Calculated properties

Compound & Symmetry & Case & Functional & Remark & κph at T = 200 K [W/(m K)] & κph at T = 400 K [W/(m K)] & κph at T = 600 K [W/(m K)] \\
\hline
3C-SiC & F-43m & Co on Si's site, charge +1, no free-carrier scattering, 1e20 defects/cm³ & PBEsol (partly with r2SCAN force constants) + T-matrix and Boltzmann transport & the same calculation in r2SCAN missed its lab check on dopants that give free carriers; the defect's scattering is probably a little low; may not be converged in the phonon mesh; from a small supercell, whose images affect the defect strongly & 390 & 189 & 130 \\